DFT results

At the r²SCAN+rVV10 level, a surface O atom (bonded to 3 Mo, and to Ta of the adsorbate; 0.3 Å above the adsorbate-free surface's top heavy atom) beside intact adsorbed TaCl5 on Mo(110) with half a monolayer of O adsorbed at three-fold hollows in a (2×1) pattern (θ = 0.89 nm⁻²) (remark: at best metastable, as a reacted form is lower) shows a smallest bond length d(O–Mo) of 2.13 Å, a longest O–Mo bond length of 2.25 Å and a d(O–Ta_ads) of 1.96 Å.